A Zn atom (neighbours O at 1.90, 1.95 and 2.06 Å; H at 1.64 Å; nearest metal Zn at 2.82 Å; 1.64 Å from the defect) at an O vacancy holding one H (charge 0; as H on metal; the missing O was bonded to 1 Ga and 2 Zn; nearest metals Ga at 1.8 Å, Zn at 1.9 Å, Zn at 2.1 Å, Zn at 2.8 Å and Zn at 3.8 Å) in low-density a-InGaZnO4 model with ρ = 5.24 g·cm⁻³ was studied in LAK on r2SCAN geometries (remark: a learned potential made the glass; it may ionize in a larger cell; this form is never the stable one in HSE06), where its net s spin on the atom (in its PAW sphere) equals 0.008 electrons, its net p spin on the atom (in its PAW sphere) equals 0.011 electrons and its net d spin on the atom (in its PAW sphere) equals 0.008 electrons.